Computed values

## hexagonal CaMgGe in P6_3/mmc, No. 194
HSE06 results
formation energy from the elements: -0.52 eV per atom